DFT results

SnO2 [P321, #150] by r2SCAN+rVV10 → total magnetic moment per atom 0.0 Bohr magnetons per atom